According to DFT-PBEsol, HfAl3C2N2 [C2/m] has a DOS near EF (about ±0.2 eV) of 0.271 states/eV per atom. At the PET-OMat-S (machine-learned potential) level, Sr3Cd2SnGe [C2/c] shows a volume of 32.5 Å³/atom. According to PET-OMat-S+D3(BJ) (machine-learned potential), Na4Y2ScInS8 [C2/m] (+3% equibiaxial strain in (100)) has a volume of 22.0 Å³/atom. According to r2SCAN+D3(BJ), C5H9NO3S [P1] has a harmonic average of the effective mass of holes over crystal directions of 3.493 m_e. According to DFT-PBEsol, Mn2Se3 [P2_1/m] has a volume of 17.7 Å³/atom. According to DFT-PBEsol, V4Pd [Fmmm] has a ΘD (elastic) of 364.3 K. According to PBEsol+DMFT, Cu2Sb-type MnAlGe (-2.25% equibiaxial strain in (001)) has a maximum dynamically screened moment of a d shell in the paramagnetic state of 1.823 μB and a max. d-shell μ_inst of 2.493 μB. According to hybrid DFT (HSE06), ordered CuBS1.5Se0.5 [P1] (C2 chemical order, 50% hetero-pairs) has a volume of 14.8 Å³/atom.